| formula | system | method | remark | bare-substrate work function [eV] |
|---|---|---|---|---|
| clean Cu(111) | ordered monolayer of the sulfonic acid C4H10O3S (R-SO3H → RSO3* + ½ H2, R = butyl), packing density 4.55 molecules/nm², 1 per supercell | optB88-vdW on rev-vdW-DF2 geometries | not checked against measurements; noisy by about 0.05 eV | 5.09 |